compound  symmetry  method  formation enthalpy [eV atom⁻¹]
ScNiRhSi2  I-4m2, #119  r²SCAN  -0.93